Calculated properties

According to r²SCAN, tetragonal ScCrRu₂C (P4/mmm) has a CIELAB lightness L* of 77, a color coordinate a* of 4, a CIE 1976 b* coordinate of -1 and a C* value in CIELAB color space of 4. At the r2SCAN+U+rVV10 level, tetragonal Tl₃CoCl₅ (I4/mcm) shows a valence-band separation E_v1 − E_v2 within the VBM spin channel of 0.00 eV. At the r2SCAN+rVV10 level, Cs2NaVS4 (P21/m) shows a mean Bader basin volume V_Bader of Cs of 38.3 Å^3, a mean Bader basin volume V_Bader of Na of 9.4 Å^3, a mean Bader basin volume V_Bader of V of 9.7 Å^3 and a mean Bader basin volume V_Bader of S of 36.2 Å^3. At the r²SCAN level, orthorhombic SrIrGa₂ (Pmmn) shows a CIELAB lightness L* of 75, a color coordinate a* of -1, a CIE 1976 b* coordinate of 8 and a C* value in CIELAB color space of 8. According to r²SCAN, trigonal Ba₃CaTc₂N₆ (P3̄m1) has an electron effective mass in the ab plane of 1.4 m_0 and an electron effective mass along the c axis of 1.4 m_0. According to r²SCAN, tetragonal Sr₂Zn₄In₃Ga (P4̄m2) has a D_calc of 6.13 g/cm3. According to r2SCAN+U shifted to the HSE06 gap, tetragonal MnSnO₄ (I4₁md) has a theoretical onset energy in excess of the band gap E_g of 0.63 eV, a direct absorption onset at α = 10 μm⁻¹ of 3.23 eV, an α_direct at λ = 589 nm of 0.00 per μm and a limiting efficiency of a 0.5-micrometre-thick solar cell based on the direct absorption spectrum of 4.2 %. According to r²SCAN, monoclinic CuAu₃Al (C2/m) has a density of states at the Fermi energy including spin-orbit interaction of 0.29 per eV per atom. According to r2SCAN+rVV10, monoclinic NaNpI₄ (C2/m) has a net magnetization of 0.19 T. According to r²SCAN, Fr3Rb2AtO6 (C2/m) has an effective electron mass at 12° to the [101̄] direction of 0.46 m_0, an effective electron mass at 12° to the [101] direction of 0.54 m_0 and an effective electron mass in the b direction of 0.58 m_0. At the r²SCAN level, RuPtAl2 (Fm-3m) shows a NN Pt–Al separation of 2.60 angstrom and a NN Ru–Al separation of 2.60 angstrom. According to r²SCAN, hexagonal Ti₆RuTe₂ (P6̄2m) has a bare plasma frequency ω_pl of 3.14 eV, an rms band velocity at the Fermi level of 2.83 ×10⁵ m/s, a resistivity–mean free path product (ρλ) of 14.9 ×10⁻¹⁶ Ω m², a smallest principal plasma frequency of 1.89 eV, a maximum plasma energy ħω_p of 4.73 eV and a resistivity–mean free path product along the best axis of 6.80 ×10⁻¹⁶ Ω m².